Computed values

CaB2C2 (I4/mcm) by GLLB-SC => calculated excess of the least direct gap over the band gap in GLLB-SC 0.35 eV
Ba5B4O10F2 (C2/c) by GLLB-SC => calculated excess of the least direct gap over the band gap in GLLB-SC 0.02 eV